DFT results

## C16H16N2O4 (P-1)
r²SCAN+rVV10 results
elastic constant (C44): 6.7 GPa
elastic constant (C55): 7.9 GPa
elastic constant (C66): 10.9 GPa
elastic constant (C14): -2.3 GPa
elastic constant (C15): 0.3 GPa
elastic constant (C16): -4.8 GPa

## Bi2CdS4 (C2/m)
r²SCAN+rVV10 results
elastic constant (C44): 6.1 GPa
elastic constant (C55): 22.7 GPa
elastic constant (C66): 31.9 GPa
elastic constant (C15): -5.0 GPa
elastic constant (C25): 0.1 GPa
elastic constant (C35): -2.5 GPa